non-crystalline In-Zn oxide of metal composition In:Zn = 1:1, O atom (bonded to 2 In and 2 Zn; 3.02 Å from the defect) at an O vacancy (charge +2; the missing O was bonded to 2 In and 2 Zn; nearest metals In at 2.4 Å, In at 2.7 Å, Zn at 2.7 Å, Zn at 2.7 Å and Zn at 2.7 Å) | HSE06 on r2SCAN geometries (remark: such values missed their lab check; a learned potential made the glass) | C_Q (e²qQ/h) of ¹⁷O: -2.28 MHz
amorphous In-Ga oxide (In:Ga = 1:5), O atom (bonded to 1 In and 2 Ga at 1.83 to 2.07 Å), defect-free, quenched sample 6 | HSE06 on r2SCAN geometries (remark: such values missed their lab check; a learned potential made the glass) | C_Q (e²qQ/h) of ¹⁷O: 4.76 MHz
a-In–Ga–Zn–O with cation ratio In:Ga:Zn = 3:2:1, O atom (bonded to 2 In, 1 Ga and 1 Zn; to 2 In and 1 Ga without the defect; 3.22 Å from the defect) at an O vacancy holding one H (charge +1; as H on metal; the missing O was bonded to 1 In, 1 Ga and 2 Zn; nearest metals Ga at 1.9 Å, Zn at 2.3 Å, In at 2.5 Å, Zn at 2.6 Å and Ga at 3.2 Å) | LAK on r2SCAN geometries (remark: such values missed their lab check; a learned potential made the glass; includes a lasting rearrangement of the glass) | C_Q (e²qQ/h) of ¹⁷O: -1.73 MHz
amorphous Ga-Zn oxide (Ga:Zn = 5:1), O atom (bonded to 3 Ga at 1.86 to 2.09 Å), defect-free, quenched sample 8 | HSE06 on r2SCAN geometries (remark: such values missed their lab check; a learned potential made the glass) | C_Q (e²qQ/h) of ¹⁷O: 4.99 MHz
amorphous In-Ga-Zn oxide (In:Ga:Zn = 4:1:1), O atom (bonded to 2 In and 1 Ga at 1.80 to 2.11 Å), defect-free, quenched sample 5 | r²SCAN (remark: such values missed their lab check; a learned potential made the glass) | C_Q (e²qQ/h) of ¹⁷O: 5.45 MHz | electric field gradient asymmetry parameter: 0.32
low-density a-InGaZnO<sub>4</sub> (ρ = 5.24 g/cm³), O atom (bonded to 2 Ga and 1 Zn; to 1 In, 2 Ga and 1 Zn without the defect; 2.86 Å from the defect) at an O vacancy (charge +2; the missing O was bonded to 1 In, 1 Ga and 1 Zn; nearest metals Ga at 2.4 Å, In at 2.5 Å, Zn at 2.6 Å, Ga at 2.8 Å and Zn at 3.3 Å) | LAK on r2SCAN geometries (remark: such values missed their lab check; a learned potential made the glass) | C_Q (e²qQ/h) of ¹⁷O: -3.08 MHz
amorphous Ga-Zn oxide (Ga:Zn = 1:2), O atom (neighbours Ga at 1.84 Å (which has 4 O), Zn at 1.89 Å (4 O), Ga at 1.90 Å (4 O); 2.04 Å from the defect) at an O vacancy (charge +2; the missing O was bonded to 1 Ga and 2 Zn; nearest metals Zn at 1.9 Å, Ga at 2.2 Å, Zn at 2.6 Å, Ga at 3.2 Å and Ga at 3.9 Å) | LAK on r2SCAN geometries (remark: such values missed their lab check; a learned potential made the glass; includes a lasting rearrangement of the glass) | C_Q (e²qQ/h) of ¹⁷O: 5.43 MHz | electric field gradient asymmetry parameter: 0.81
non-crystalline In-Ga oxide of metal composition In:Ga = 1:1, O atom (bonded to 2 In and 1 Ga at 1.92 to 2.15 Å), pristine structure from quench run 6 | HSE06 on r2SCAN geometries (remark: such values missed their lab check; a learned potential made the glass) | C_Q (e²qQ/h) of ¹⁷O: 4.05 MHz